Calculated properties

sodium cobalt iridium oxide (NaCoIrO₄) (P4₁22) by PBE+U => formation enthalpy -1.36 eV per atom